r2SCAN+SOC gives Sn2Cu2ZrY in P-6m2 an average volume per atom of 20.3 A^3/atom.
HSE06 predicts that Pd2CoAuAs2 in P-4m2 (remark: doubtful) has an average volume per atom of 16.3 A^3/atom.
PBEsol gives V10TaZr in C2/m an average volume per atom of 14.1 A^3/atom.
r2SCAN predicts that Ti2Ge in P4/nmm has an average volume per atom of 16.2 A^3/atom.
WC gives Pt2CaSrGe2Si4 in Amm2 an average volume per atom of 18.8 A^3/atom.
HSE12+SOC predicts that Ca2Hg2SiGe in P-6m2 has an average volume per atom of 23.9 A^3/atom.
r2SCAN predicts that SnAlGe2C3N in Pm has an average volume per atom of 12.7 A^3/atom.
r2SCAN gives Cd3S2Se in Immm (pressurized to 1 GPa) an average volume per atom of 20.9 A^3/atom.
r2SCAN+D3(BJ)-ATM gives Ti4S5Te3 in P3m1 (uniaxially strained by -1.2% along [11-20]) an average volume per atom of 22.4 A^3/atom.
r2SCAN gives AgCoSc2 in P4/mmm (pressurized to 1.5 GPa) an average volume per atom of 17.5 A^3/atom.
PET-OMat-S (machine-learned potential) gives Zn2Mg2S3Te in Amm2 (pressurized to 1 GPa) an average volume per atom of 23.6 A^3/atom.
MACE-MPA-0 (machine-learned potential) gives SnZn2O4 in Imma an average volume per atom of 12.1 A^3/atom.